Computed values

compound, space group, functional, enthalpy of formation [eV atom⁻¹]
Zr5FeBi2, Pbam, r2SCAN meta-GGA, -0.27
Tl3IBrF, P2_1/m, r2SCAN+rVV10, -1.18
LaRhSn2, Cmcm, r2SCAN meta-GGA, -0.82
Cs3Cd2SnCl9, P-3m1, r2SCAN+rVV10, -1.81